Compound & Case & Method & Remark & Result \\
\hline
non-crystalline In–Ga–Zn oxide with [In]:[Ga]:[Zn] = 1:4:1 & O atom (of a hydroxyl; neighbours Ga at 1.83 Å (which has 4 O), Zn at 2.01 Å (5 O); H at 1.008 Å; 1.01 Å from the defect) at interstitial H (charge +1; as a hydroxyl; nearest metals Ga at 2.3 Å, Ga at 2.4 Å, Zn at 2.5 Å, Zn at 2.6 Å and Ga at 3.1 Å), broadening = 1 eV, energy calibrated to expt. ZnO peak & r2SCAN with half a core hole & not checked against measurements; a learned potential made the glass & cross section at the 1st of 3 maxima in the O K-edge NEXAFS spectrum 1.24 Mb; O K-edge XAS peak cross-section (peak 2 of 3) 1.19 Mb; oxygen K-edge X-ray absorption cross section at peak 3 of 3 0.65 Mb \\
glassy In2O3 & O atom (neighbours In at 2.08 Å (which has 5 O), In at 2.12 Å (3 O), In at 2.15 Å (6 O); 2.79 Å from the defect) at an O vacancy (charge 0; the missing O was bonded to 3 In; nearest metals In at 1.8 Å, In at 2.0 Å, In at 2.6 Å, In at 3.5 Å and In at 3.8 Å), broadening = 1 eV, energy calibrated to expt. ZnO peak & r2SCAN with half a core hole & not checked against measurements; a learned potential made the glass; the structure isn't a minimum in HSE06 & cross section at the 1st of 2 maxima in the O K-edge NEXAFS spectrum 0.95 Mb; O K-edge XAS peak cross-section (peak 2 of 2) 0.83 Mb \\
amorphous In-Zn-O with In:Zn = 1:2 & O atom (neighbours Zn at 2.00 Å (which has 4 O), Zn at 2.01 Å (4 O), Zn at 2.06 Å (4 O), In at 2.06 Å (4 O); 2.26 Å from the defect) at an O vacancy (charge +2; the missing O was bonded to 2 In and 2 Zn; nearest metals Zn at 2.2 Å, In at 2.5 Å, In at 2.6 Å, Zn at 2.7 Å and Zn at 3.1 Å), broadening = 1 eV, energy calibrated to expt. ZnO peak & r2SCAN with half a core hole & not checked against measurements; a learned potential made the glass & cross section at the 1st of 2 maxima in the O K-edge NEXAFS spectrum 1.34 Mb; O K-edge XAS peak cross-section (peak 2 of 2) 0.65 Mb \\
non-crystalline In–Ga–Zn oxide with [In]:[Ga]:[Zn] = 10:1:1 & O atom (neighbours In at 2.05 Å (which has 5 O), In at 2.11 Å (5 O), In at 2.12 Å (6 O)), sample 7, generated by quenching, no defect introduced, smeared by 1 eV, energy axis anchored to the peak position measured for ZnO & LAK with a full core hole on r2SCAN geometries & not checked against measurements; a learned potential made the glass & cross section at the 1st of 4 maxima in the O K-edge NEXAFS spectrum 0.90 Mb; O K-edge XAS peak cross-section (peak 2 of 4) 0.61 Mb; oxygen K-edge X-ray absorption cross section at peak 3 of 4 0.62 Mb; absolute height of the 4th of 4 oxygen K-edge XAS peaks 0.44 Mb \\